the study of a defect (r2SCAN+rVV10, against HSE06's band edges) predicts that Ca_i in ordered Bi2Te1.5Se1.5 [R3m] has a defect formation energy E_f (E_F at midgap, most favorable chemical potentials) of 0.65 eV and an interstitial formation energy at mid-gap (elemental reference) of -3.29 eV.
the study of a defect (r2SCAN, against HSE06's band edges, with one trapped carrier's self-interaction removed) gives Ga on Ni's site in Mg6NiO8 [Fm-3m] a defect formation energy E_f (E_F at midgap, most favorable chemical potentials) of 1.59 eV and a ΔH_f of the defect at E_F = E_VBM + E_g/2 on its energetically preferred site, in its most favorable growth limit of 1.59 eV.
the study of a defect (r2SCAN, against HSE06's band edges) gives interstitial Li in wurtzite ZnS [P63mc] a defect formation energy E_f (E_F at midgap, most favorable chemical potentials) of 0.58 eV and an interstitial formation energy at mid-gap (elemental reference) of -0.70 eV.
the study of a defect (r2SCAN+rVV10, against HSE06's band edges) gives O on N's site in Ba2ZnN2 [I4/mmm] a defect formation energy E_f (E_F at midgap, most favorable chemical potentials) of 0.41 eV.
the study of a defect (r2SCAN, against HSE06's band edges) gives interstitial Ag in CuInSnSe4 [I-4] a defect formation energy E_f (E_F at midgap, most favorable chemical potentials) of 0.15 eV and an interstitial formation energy at mid-gap (elemental reference) of 0.00 eV.
the study of a defect (r2SCAN, against HSE06's band edges) gives Li_Ag in silver metagermanate [P212121] a defect formation energy E_f (E_F at midgap, most favorable chemical potentials) of 0.33 eV.
the study of a defect (r2SCAN+rVV10, against HSE06's band edges, with one trapped carrier's self-interaction removed) predicts that Ag_Mg in Mg3Se2S [Cc] has a defect formation energy E_f (E_F at midgap, most favorable chemical potentials) of 0.60 eV.
the study of a defect (r2SCAN, against HSE06's band edges) gives P_i in indium monoantimonide-I a defect formation energy E_f (E_F at midgap, most favorable chemical potentials) of 2.17 eV and an interstitial formation energy at mid-gap (elemental reference) of 1.91 eV.
the study of a defect (r2SCAN, against HSE06's band edges) predicts that P_S in ordered Hg0.2Cd0.8S [R3m] has a defect formation energy E_f (E_F at midgap, most favorable chemical potentials) of 1.35 eV.
the study of a defect (r2SCAN+rVV10, against HSE06's band edges) predicts that interstitial H in CO2 [Pa-3] has a defect formation energy E_f (E_F at midgap, most favorable chemical potentials) of 2.64 eV.
the study of a defect (r2SCAN+rVV10, against HSE06's band edges) predicts that Br_i in sulphotsumoite (Bi3Te2S) has a defect formation energy E_f (E_F at midgap, most favorable chemical potentials) of 1.76 eV and an interstitial formation energy at mid-gap (elemental reference) of 0.55 eV.
the study of a defect (r2SCAN, against HSE06's band edges) predicts that Cu_i in Ga6La4O15 [Ima2] has a defect formation energy E_f (E_F at midgap, most favorable chemical potentials) of 1.35 eV and an E_f(Cu_i) at E_F = E_VBM + E_g/2 with μ_Cu at its elemental value of 1.35 eV.
the study of a defect (r2SCAN, against HSE06's band edges) predicts that F_i in GaZn2O2N [Cmc21] has a defect formation energy E_f (E_F at midgap, most favorable chemical potentials) of 3.64 eV and an interstitial formation energy at mid-gap (elemental reference) of -0.24 eV.
the study of a defect (r2SCAN+rVV10, against HSE06's band edges) gives Co_i in ZnHg2Se3 [Cc] a defect formation energy E_f (E_F at midgap, most favorable chemical potentials) of 0.61 eV and an interstitial formation energy at mid-gap (elemental reference) of 0.48 eV.
the study of a defect (r2SCAN+rVV10, against HSE06's band edges) predicts that P_i in Bi4SiSe7 [P-3m1] has a defect formation energy E_f (E_F at midgap, most favorable chemical potentials) of -0.12 eV and an interstitial formation energy at mid-gap (elemental reference) of -0.28 eV.
the study of a defect (r2SCAN, against HSE06's band edges) gives P_i in Ga2SiSe [I-42d] a defect formation energy E_f (E_F at midgap, most favorable chemical potentials) of 3.61 eV and an interstitial formation energy at mid-gap (elemental reference) of 2.56 eV.
the study of a defect (r2SCAN, against HSE06's band edges) predicts that interstitial Al in Ca6Sn2O [Fm-3m] has a defect formation energy E_f (E_F at midgap, most favorable chemical potentials) of 3.34 eV and an interstitial formation energy at mid-gap (elemental reference) of 2.66 eV.
the study of a defect (r2SCAN, against HSE06's band edges, with one trapped carrier's self-interaction removed) gives Au_Zn in ZnCd2S3 [Imm2] a defect formation energy E_f (E_F at midgap, most favorable chemical potentials) of 1.08 eV.
the study of a defect (r2SCAN, against HSE06's band edges, with one trapped carrier's self-interaction removed) gives Sr_Sm in Bi2SmO4Br [P4/mmm] a defect formation energy E_f (E_F at midgap, most favorable chemical potentials) of 0.82 eV.
the study of a defect (r2SCAN, against HSE06's band edges, with one trapped carrier's self-interaction removed) gives In on Ge's site in Ge3N4 [P31c] a defect formation energy E_f (E_F at midgap, most favorable chemical potentials) of 2.05 eV.
the study of a defect (r2SCAN, against HSE06's band edges) gives Ag_i in strontium orthogermanate [Pna21] a defect formation energy E_f (E_F at midgap, most favorable chemical potentials) of 2.82 eV and an interstitial formation energy at mid-gap (elemental reference) of 2.82 eV.
the study of a defect (r2SCAN, against HSE06's band edges) gives Au_Ti in ordered Hf0.25Ti0.75O2 [P2/c] a defect formation energy E_f (E_F at midgap, most favorable chemical potentials) of 2.98 eV and a ΔH_f of the defect at E_F = E_VBM + E_g/2 on its energetically preferred site, in its most favorable growth limit of 2.98 eV.
the study of a defect (r2SCAN+rVV10, against HSE06's band edges) gives Al_i in SiTeS [P21/c] a defect formation energy E_f (E_F at midgap, most favorable chemical potentials) of 2.67 eV and an interstitial formation energy at mid-gap (elemental reference) of 1.04 eV.
the study of a defect (r2SCAN, against HSE06's band edges, with one trapped carrier's self-interaction removed) gives Na_i in Zr2Lu2O7 [C2/m] a defect formation energy E_f (E_F at midgap, most favorable chemical potentials) of -1.04 eV and an E_f(Na_i) at E_F = E_VBM + E_g/2 with μ_Na at its elemental value of -1.15 eV.